Q: What does DFT-PBEsol give for Co in dilute solid solution in Ta5Au (#65)?
A: The ΔH_sol(Co on Au site) is -0.26 eV, the E_sol(Co_Au) at the solubility limit is 0.53 eV and the volume change per Co atom substituting for Au is -5.8 Å³.